Computed values

compound & space group & case & method & remark & calculated energy band gap [eV] & expt. \\
\hline
Ca13Pt2Cd2 & #71 & - & r²SCAN & - & 0.00 & - \\
CdSnSCl2 & Cmcm & - & HSE & - & 3.31 & CdSnSCl2 (orthorhombic): band gap = 2.87 eV \\
terbium orthoferrite & #62 & - & r²SCAN+U & 4f levels left out & 2.68 & - \\
BiSnBr2 & #11 & - & HSE & - & 0.67 & - \\
CsPd2P2 & Cmcm & - & r²SCAN & - & 0.00 & - \\
2H-zinc(II) sulfide & - & - & HSE & - & 3.44 & band gap = 3.91 eV (2H, 2 K, gap at Gamma) \\
Hg3S2Cl2 & #22 & - & DD-r²SCANH with spin-orbit coupling & - & 4.14 & Hg3S2Cl2 (I213): band gap = 2.56 eV (indirect) \\
Sr3WN3 & #176 & - & GGA-PBEsol & - & 0.00 & - \\
ReIrGa2Al2 & #22 & start: HSE06 & GW (G0W0 from HSE06) & - & 1.29 & - \\
KYBe2F8 & #155 & - & HSE & - & 8.89 & - \\
KNiMnF6 & #74 & - & r²SCAN+U & - & 1.78 & - \\
Li2LuBiI6 & #11 & - & HSE & - & 1.66 & - \\
Sr2Mn2O5 & #38 & - & r²SCAN+U & - & 1.55 & - \\
Rb2Mn3Te4 & #21 & - & HSE & - & 2.23 & - \\
FrRbHfF6 & #216 & - & r²SCAN & - & 7.84 & - \\
lutetium oxychloride & #59 & - & HSE & - & 6.67 & - \\